Simulation summary

amorphous SiO2 with 4.1 OH per nm², reaction O-H* + RuO4 → O-RuO3(OH)* at a full inhibitor layer of butyl(dimethylamino)dimethylsilane (bound by SiMe2(nBu)(NMe2) + H* → SiC6H15* + C2H7N; 2.1 per nm²), 1.45 nm² cell / HSE06-D3(BJ)//r2SCAN+rVV10 (remark: not checked against measurements; one patch of a glass that a learned potential made; the slab has a lower form) / transition-state energy (relative to the separated reactants) 1.12 eV / activation barrier (from the adsorbed state) 1.76 eV / shift of the transition-state energy by the inhibitor (inhibited less uninhibited surface, each at its best site) 0.32 eV / reaction energy (from the separated reactants to the adsorbed products) 0.88 eV
clean (110) surface of molybdenum, reaction MoO2Cl2 → MoOCl2* + O* at a full inhibitor layer of aniline (bound by aniline → C6H6N* + ½ H2; 2.6 per nm²), 1.54 nm² cell / r2SCAN+rVV10 (remark: not checked against measurements; the inhibitors move aside, over an unknown barrier) / transition-state energy (relative to the separated reactants) -1.02 eV / shift of the transition-state energy by the inhibitor (inhibited less uninhibited surface, each at its best site) 4.14 eV / reaction energy (from the separated reactants to the adsorbed products) -1.22 eV
hydroxylated ZrO2(-111) in the monoclinic phase, with 4.5 bridging OH/nm², reaction O-[C4H12NSi]* + Hf(NMe2)4 → O-Hf(NMe2)3* + [C4H12NSi]NMe2* (Hf(NMe2)4 = tetrakis(dimethylamido)hafnium) at a full inhibitor layer of bis(dimethylamino)dimethylsilane (bound by SiMe2(NMe2)2 + H* → SiC4H12N* + C2H7N; 2.3 per nm²), less one molecule per cell,, 1.33 nm² cell / r2SCAN+rVV10 (remark: not checked against measurements; an unconfirmed saddle) / transition-state energy (relative to the separated reactants) 1.77 eV / activation barrier (from the adsorbed state) 3.76 eV
bare noncrystalline Al2O3, reaction [C4H12NSi]* + Hf(NMe2)4 → NMe2* + [C4H12NSi]Hf(NMe2)3* (Hf(NMe2)4 = tetrakis(dimethylamido)hafnium) at a full inhibitor layer of (dimethylamino)trimethylsilane (bound by SiMe3(NMe2) → SiC4H12N* + CH3*; 0.9 per nm²), 1.11 nm² cell / r2SCAN+rVV10 (remark: not checked against measurements; a higher saddle may lie on the way; an unconfirmed saddle; one patch of a glass that a learned potential made) / transition-state energy (relative to the separated reactants) 0.02 eV / activation barrier (from the adsorbed state) 1.12 eV
clean (111) surface of copper, reaction HfCp(NMe2)3 → C11H22HfN3* + H* (by C-H scission; HfCp(NMe2)3 = (cyclopentadienyl)tris(dimethylamido)hafnium) at a full inhibitor layer of 3-hexyne (bound by hexyne → C6H9* + ½ H2; 2.7 per nm²), 1.48 nm² cell / optB88-vdW//r2SCAN+rVV10 (remark: not checked against measurements; an unconfirmed saddle; the inhibitors move aside, over an unknown barrier) / transition-state energy (relative to the separated reactants) 0.74 eV / activation barrier (from the adsorbed state) 1.82 eV / shift of the transition-state energy by the inhibitor (inhibited less uninhibited surface, each at its best site) 1.27 eV
bare TiN(100) surface, reaction [CH3O]* + Ru(PhEt)(Et-chd) → [CH3O]Ru(PhEt)* + Et-chd (Ru(PhEt)(Et-chd) = (1-ethyl-1,4-cyclohexadiene)(ethylbenzene)ruthenium) at a full inhibitor layer of trimethoxy(propyl)silane (bound by Si(nPr)(OMe)3 → SiC5H13O2* + CH3O*; 1.7 per nm²), less one molecule per cell,, 1.78 nm² cell / rev-vdW-DF2//r2SCAN+rVV10 (remark: not checked against measurements; a spectator ligand has slipped on or left its metal; from a constrained structure, not a true saddle) / transition-state energy (relative to the separated reactants) 2.03 eV / activation barrier (from the adsorbed state) 2.97 eV
clean (0001) surface of ruthenium, reaction HfCl4 → HfCl3* + Cl* at a full inhibitor layer of bis(dimethylamino)dimethylsilane (bound by SiMe2(NMe2)2 → SiC6H17N2* + ½ H2; 1.9 per nm²), 1.57 nm² cell / optB88-vdW//r2SCAN+rVV10 (remark: not checked against measurements; an unconfirmed saddle; the inhibitors move aside, over an unknown barrier) / transition-state energy (relative to the separated reactants) -0.40 eV / activation barrier (from the adsorbed state) 0.46 eV / shift of the transition-state energy by the inhibitor (inhibited less uninhibited surface, each at its best site) 1.85 eV
bare Pnma-NiSi(010) (b < a, c), reaction [C6H5N]H* + HfCl4 → [C6H5N]HfCl3* + HCl at a full inhibitor layer of aniline (bound by aniline → C6H6N* + H*; 2.7 per nm²), 1.13 nm² cell / r2SCAN+rVV10 (remark: not checked against measurements; from a constrained structure, not a true saddle; the slab has a lower form) / transition-state energy (relative to the separated reactants) 0.91 eV / activation barrier (from the adsorbed state) 2.14 eV
a-SiO2 with OH:Si = 1:6 (Si36O75H6 cell), reaction Si-O + NH3 → Si-NH2 + H-O of one molecule with one Si-O bond, at one 1.63 Å bond picked for a low transition state, with the attacked Si bonded to 4 O, and the leaving O to 2 Si at an angle of 138° to the bond / rev-vdW-DF2 on r2SCAN+rVV10 geometries (remark: barely checked against measurements; the glass is a bond-switching model; probably about 0.2 eV too low, to judge by coupled cluster on molecules) / transition-state energy (relative to the free gas and the empty glass) 0.30 eV / activation barrier (from the molecule's lowest state beside the bond) 0.81 eV
amorphous HfO2 with 6.7 OH per nm², reaction Hf(NEtMe)4 → HfC12H32N4(H)* (in which the surface's O-H bond parts, with what it took from the surface in brackets; Hf(NEtMe)4 = tetrakis(ethylmethylamido)hafnium) at a full inhibitor layer of trimethoxy(propyl)silane (bound by Si(nPr)(OMe)3 + H* → SiC5H13O2* + CH4O; 2.5 per nm²), 1.19 nm² cell / HSE06-D3(BJ)//r2SCAN+rVV10 (remark: not checked against measurements; an unconfirmed saddle; one patch of a glass that a learned potential made) / transition-state energy (relative to the separated reactants) 1.55 eV / activation barrier (from the adsorbed state) 2.34 eV / shift of the transition-state energy by the inhibitor (inhibited less uninhibited surface, each at its best site) 3.30 eV
bare W(110), reaction [O]* + MoCl5 → Cl* + [O]MoCl4 at a full inhibitor layer of butanoic acid (bound by nPrCOOH → C4H7O* + O* + ½ H2; 4.0 per nm²), 1.48 nm² cell / r2SCAN+rVV10 (remark: not checked against measurements; an unconfirmed saddle) / transition-state energy (relative to the separated reactants) -1.59 eV / activation barrier (from the adsorbed state) 0.27 eV
amorphous Ta2O5, reaction Ta-O + H2O → Ta-OH + H-O of one molecule with one Ta-O bond, at one 2.07 Å bond picked as typical, with the attacked Ta bonded to 6 O, and the leaving O to 3 Ta at angles of 106° and 106° to the bond / PBE0-D3(BJ) on r2SCAN+rVV10 geometries (remark: barely checked against measurements; a learned potential made the glass; other bonds change too; probably about 0.2 eV too low, to judge by coupled cluster on molecules; the search is unsure in glasses with a metal; the attacked bond doesn't fully break) / transition-state energy (relative to the free gas and the empty glass) 1.18 eV / activation barrier (from the molecule's lowest state beside the bond) 0.94 eV
a-Si3N4 with an areal density of 4.3 per nm² for NH2 and 4.3 per nm² for NH, reaction Ru(tmm)(CO)3 → Ru(tmm)(CO)2* + CO (Ru(tmm)(CO)3 = tricarbonyl(trimethylenemethane)ruthenium) at a full inhibitor layer of 2,2,6,6-tetramethyl-3,5-heptanedione (enol) (bound by Hthd + NH2* → C11H19O2* + NH3; 1.7 per nm²), 1.16 nm² cell / rev-vdW-DF2//r2SCAN+rVV10 (remark: not checked against measurements; from a constrained structure, not a true saddle; its edge-sharing tetrahedra may be unusually reactive; one patch of a glass that a learned potential made; the slab has a lower form) / transition-state energy (relative to the separated reactants) 4.85 eV / activation barrier (from the adsorbed state) 5.30 eV / shift of the transition-state energy by the inhibitor (inhibited less uninhibited surface, each at its best site) 3.87 eV
clean (111) surface of platinum, reaction Hf(NMe2)4 → Hf(NMe2)3* + NMe2* (Hf(NMe2)4 = tetrakis(dimethylamido)hafnium) at a full inhibitor layer of butanethiol (bound by BuSH → C4H9S* + ½ H2; 5.4 per nm²), less one molecule per cell,, 1.67 nm² cell / r2SCAN+rVV10 (remark: not checked against measurements; a surface atom is drawn up, over an unknown barrier; an unconfirmed saddle; the inhibitors move aside, over an unknown barrier) / transition-state energy (relative to the separated reactants) 1.81 eV / activation barrier (from the adsorbed state) 2.56 eV / shift of the transition-state energy by the inhibitor (inhibited less uninhibited surface, each at its best site) 5.19 eV
silicon-rich hydrogenated amorphous silicon nitride (SiN:H) with 13% H (modelled as Si52N56H16), reaction Si-H + HF → Si-F + H2 of one molecule with one Si-H bond, at one 1.47 Å bond picked as typical, with the attacked Si bonded to 1 H and 3 N, and the leaving H to 1 Si / PBE0-D3(BJ) on r2SCAN+rVV10 geometries (remark: barely checked against measurements; the glass is a bond-switching model; probably about 0.2 eV too low, to judge by coupled cluster on molecules) / transition-state energy (relative to the free gas and the empty glass) 1.25 eV / activation barrier (from the molecule's lowest state beside the bond) 0.98 eV
Cu2O(100) surface bearing 5.6 bridging OH groups per nm², representing the native oxide of copper, reaction O-H* + Hf(NMe2)4 → O-Hf(NMe2)3* + HNMe2 (Hf(NMe2)4 = tetrakis(dimethylamido)hafnium) at a full inhibitor layer of butylphosphonic acid (bound by BuPO3H2 + OH* → PC4H10O3* + H2O; 5.6 per nm²), less one molecule per cell,, 1.43 nm² cell / optB88-vdW//r2SCAN+rVV10 (remark: not checked against measurements; a surface atom is drawn up, over an unknown barrier; from a constrained structure, not a true saddle; the reference layer relaxed to a lower form) / transition-state energy (relative to the separated reactants) 6.58 eV / activation barrier (from the adsorbed state) 7.58 eV
borophosphosilicate glass with three B and two P to 14 Si (modelled as Si28B6P4O75), reaction Si-O + NH3 → Si-NH2 + H-O of one molecule with one Si-O bond, at one 1.64 Å bond picked as typical, with the attacked Si bonded to 4 O, and the leaving O to 2 Si at an angle of 128° to the bond / PBE0-D3(BJ) on r2SCAN+rVV10 geometries (remark: barely checked against measurements; the glass is a bond-switching model; probably about 0.2 eV too low, to judge by coupled cluster on molecules) / transition-state energy (relative to the free gas and the empty glass) 1.80 eV
hydrogenated amorphous silicon carbonitride (a-SiCN:H, 39 at.% H, Si36N22C28H54 cell), reaction Si-H + H2 → Si-H + H2 of one molecule with one Si-H bond, lowest found in a search over such bonds / PBE0-D3(BJ) on r2SCAN+rVV10 geometries (remark: barely checked against measurements; the glass is a bond-switching model; probably about 0.2 eV too low, to judge by coupled cluster on molecules) / transition-state energy (relative to the free gas and the empty glass) 1.69 eV